DFT results

Calculations on MgPd4Zn2Ge [P4/mmm, No. 123] with r2SCAN meta-GGA yield a perceptual lightness L* of 78, an a* of 9, a b* value of 10 and a chroma in the CIE L*a*b* colour space of 14.